Calculated properties

formula  space group  case  functional  remark  result
KHI2  I4/mcm  (100) surface, 7.9 Å film  HSE12s  doubtful: it includes the strain energy of another functional's geometry  surface formation energy 0.02 J m-2
M-type LuTaO₄  -  substitutional Re on the Lu site, dopant: Re, 25%  HSE06  -  computed width of the largest electronic gap close to E_F 2.458 eV; computed HOMO-LUMO energy gap ΔE_HL 1.565 eV; net spin magnetic moment per cell 2 μB
LiH3SO  C2/m  -  HSE06+BSE  -  binding energy E_bind of the lowest momentum-direct exciton 0.971 eV; excitation energy of the lowest-lying bright excitonic state 4.897 eV; index of refraction n at a wavelength of 589 nm accounting for electron-hole attraction 1.861
Cu-In compound CuIn₃  P2₁/m, #11  (010) slab, slab thickness = 15.8 Å  HSEsol  doubtful: it includes the strain energy of another functional's geometry  surface formation energy 0.79 J m-2
Cu₂ZnSnS₄ (copper zinc tin sulfide)  P4̄2c, #112  substitutional In on the Sn site, 1/4 substitution  HSE06  -  computed width of the largest electronic gap close to E_F 1.318 eV; computed HOMO-LUMO energy gap ΔE_HL 0.000 eV
Pb₂ZrNbO₆ (lead zirconium niobium oxide)  R3m, #160  substitutional Cu on the Pb site (site 1 of 2), 1/8 substitution  optB88-vdW  -  N(E) within ~0.4 eV of E_F 0.317 states/eV per atom
Hf-Zr-Ag compound HfZrAg  P4/mmm, #123  (110) slab, slab thickness = 9.0 Å  LDA  -  work function Φ 3.45 eV
Mg3Zn5O8  R3m  Sb substituting for Mg (site 3 of 3), 1 in 9  r2SCAN+SOC  -  ΔE_sub 6.48 eV
Ag-Cu-Al compound AgCuAl₄  P3m1, #156  (112̄0) slab, slab thickness = 8.5 Å  MVS  -  work function Φ 4.03 eV
beta-GaSe  -  substitutional Be on the Ga site, dopant: Be, 6.25%  HSE06+D3(BJ)  doubtful  net spin magnetic moment per cell 0.500 μB; largest atomic spin magnetic moment 0.084 μB
BaPb₂F₅I  P4/nmm, #129  substitutional Sn on the Pb site (4-fold site), 1/8 substitution  DSH  -  computed width of the largest electronic gap close to E_F 4.604 eV; computed HOMO-LUMO energy gap ΔE_HL 4.604 eV
BiSbSe2Cl2  Pm  -  rVV10  -  cell volume per atom 29.7 Å³ per atom
Ir-Cu compound IrCu₂  P3̄m1, #164  substitutional Ag on the Cu site, 1/18 substitution  OFR2  doubtful: it includes the strain energy of another functional's geometry  ΔE_sub 0.47 eV
Au-Al compound AuAl  Cmcm, #63  substitutional In on the Al site, 1/12 substitution  vdW-DF-C09  doubtful  N(E) within ~0.4 eV of E_F 0.258 states/eV per atom
Ti₄Pt₄Ge₃Si  Cm, #8  neutral Pt antisite on the Ge site (site 1 of 3), 36-atom supercell  HSE06  doubtful  computed width of the largest electronic gap close to E_F 0.654 eV; net spin magnetic moment per cell 2 μB
SrNiF₄ (strontium nickel fluoride)  Cmc2₁, #36  (010) slab, slab thickness = 14.3 Å  r²SCAN  not the ground state  net spin moment 0.33 Bohr magnetons per atom
Sc2S2Te  Immm  -  EV93  -  harmonic average of the effective mass of holes over crystal directions 0.302 m₀
Pb₅SSe₂Te₂  C2/m, #12  neutral Se vacancy defect, 30-atom supercell  HSE06  -  computed width of the largest electronic gap close to E_F 0.923 eV; computed HOMO-LUMO energy gap ΔE_HL 0.923 eV
PtSbAs  P2₁/c, #14  (001) slab, slab thickness = 6.3 Å  HSE06  -  N(E) within ~0.2 eV of E_F 0.300 states/eV per atom
Co₂N (cobalt nitride)  -  (100)-oriented slab, approx. thickness 8 Å, Cu instead of the outermost Co  HSE06  -  work function Φ 3.91 eV
fluorite PaO₂  -  substitutional Nb on the Pa site, 1/8 substitution  PBEsol+SOC  -  N(E) within ~0.4 eV of E_F 0.875 states/eV per atom
Ba2CuGe2O7  P-421m  (100) surface, 8.5 Å film  SOGGA  -  net spin moment 0.08 Bohr magnetons per atom
PbSn₂Se₂Te  P3m1, #156  -  HSE06  -  cell volume per atom 29.8 Å³ per atom
Rb₂K₂OBr₂  I4/mmm, #139  (001) slab, slab thickness = 8.6 Å  r2SCAN+D4  -  surface formation energy 0.11 J m-2
TiTa₂C₂ (titanium tantalum carbide)  C2/c, #15  (110) slab, slab thickness = 17.7 Å  HSE06  doubtful: it includes the strain energy of another functional's geometry  surface formation energy 3.57 J m-2
Ru-Ni compound RuNi₅  Pmmn, #59  (010) slab, slab thickness = 11.2 Å  PBEsol  -  N(E) within ~0.2 eV of E_F 1.746 states/eV per atom; spin polarization near the Fermi level -9.55 %; largest atomic spin magnetic moment 0.486 μB
IrIn₈O₈ (iridium indium oxide)  I4/mmm, #139  neutral O vacancy defect, 34-atom supercell, referenced to the pure elements  PBEsol  -  defect formation energy 2.24 eV
Cd2Hg2ZnSe5  I-4m2  (100) surface, 6.4 Å film  HISS  -  computed band gap E_g 1.91 eV
Hg₂SnGeAs₄  I4̄, #82  neutral Ge vacancy defect, 32-atom supercell, referenced to the pure elements  HSE06  doubtful: it includes the strain energy of another functional's geometry  defect formation energy 2.05 eV
InGa2AlO6  R-3  neutral Al interstitial, 40-atom cell, from the pure elements  WC  doubtful: it includes the strain energy of another functional's geometry  defect formation energy 0.79 eV
LaIrGe2Si  I4mm  (100) surface, 8.8 Å film  PBEsol  -  N(E) within ~0.2 eV of E_F 0.522 states/eV per atom
BiTe (bismuth telluride)  P3̄m1, #164  substitutional Y on the Bi site (site 3 of 3), 1/18 substitution  r2SCAN+D3(BJ)  doubtful  ΔE_sub -0.68 eV